| formula | space group | case | theory | average outward breathing displacement of the defect's nearest neighbours [Å] | largest host-atom relaxation distance [Å] |
|---|---|---|---|---|---|
| SrHfO3 | R-3 | neutral O vacancy, 30-atom cell | r2SCAN | 0.036 | 0.107 |
| Ta5VC3 | P3m1, No. 156 | neutral vanadium-on-Ta antisite (site 3 of 5), 36-atom supercell | r2SCAN | -0.038 | 0.040 |
| Mg2CuAs2O8 | P-1 | neutral Mg vacancy, 26-atom cell | r2SCAN | 0.247 | 0.910 |
| Ag3Cu2 | R-3m, No. 166 | v_{Ag}^× defect (next to 9 Ag and 3 Cu), 35-atom supercell | r2SCAN | -0.048 | 0.081 |
| ScInCrF6 | C2, No. 5 | v_{F}^× defect (site 3 of 3), 27-atom supercell | HSE06 | -0.030 | 0.502 |
| GaAl5As3Sb3 | Cm, No. 8 | v_{Sb}^× defect (site 3 of 3), 24-atom supercell | r2SCAN | -0.185 | 0.557 |
| Pd2Ag2Al | I4/mmm, No. 139 | v_{Ag}^× defect, 25-atom supercell | r2SCAN | -0.027 | 0.041 |
| CaLa3Te4 | Cmmm, No. 65 | Ca_{La}^× defect (site 1 of 2), 32-atom supercell | r2SCAN | -0.068 | 0.077 |
| BaIr | P63/mmc, No. 194 | v_{Ir}^× defect (site 2 of 2), 32-atom supercell | r2SCAN | 0.192 | 0.192 |
| TiWMo2Si8 | P4/mmm, No. 123 | v_{Si}^× defect (next to 1 Mo, 5 Si and 4 Ti), 48-atom supercell | r2SCAN | -0.012 | 0.051 |
| AuIn | P21/m, No. 11 | Au_{In}^× defect, 24-atom supercell | r2SCAN | -0.003 | 0.048 |
| FeCo5Ge3 | P63/mcm, No. 193 | Fe_{Co}^× defect (14-fold site), 36-atom supercell | r2SCAN | -0.017 | 0.358 |
| Ga4Al3Sb7 | R3, No. 146 | v_{Al}^× defect, 28-atom supercell | r2SCAN | -0.263 | 0.292 |
| MgCu5 | P6/mmm, No. 191 | v_{Cu}^× defect (12-fold site), 36-atom supercell | r2SCAN | -0.037 | 0.155 |
| Sr3Fe2SnO9 | P-3 | neutral O vacancy (next to 2 Fe), 45-atom cell | r2SCAN | 0.096 | 0.412 |
| BaLaAgS3 | P21/m | neutral S-on-Ag antisite, 24-atom cell | r2SCAN | 0.138 | 0.868 |
| MgGa6Al | P4/mmm, No. 123 | v_{Al}^× defect, 32-atom supercell | r2SCAN | -0.083 | 0.110 |
| Ba3Sc2O7 | I4/mmm, No. 139 | v_{Ba}^× defect (9-fold site), 60-atom supercell | r2SCAN | 0.188 | 0.289 |
| Sr3In2As4 | C2/m, No. 12 | v_{In}^× defect, 27-atom supercell | r2SCAN | 0.150 | 0.186 |
| Ti2WTa2C5 | R3m, No. 160 | v_{C}^× defect (next to 3 Ta and 3 W), 40-atom supercell | r2SCAN | 0.027 | 0.051 |
| ordered GaAs0.875Sb0.125 | P3m1, No. 156 | v_{As}^× defect (site 4 of 7), 48-atom supercell | r2SCAN | -0.331 | 0.510 |
| La2CoAl8 | P4/mmm | neutral Al-on-La antisite, 33-atom cell | r2SCAN | -0.167 | 0.498 |
| InAu2Sb | Pm, No. 6 | In_{Au}^× defect (next to 2 Au, 2 In and 4 Sb), 32-atom supercell | r2SCAN | 0.105 | 0.167 |
| Na2AcYSe4 | P2/m, No. 10 | Ac_{Y}^× defect, 32-atom supercell | r2SCAN | 0.165 | 0.193 |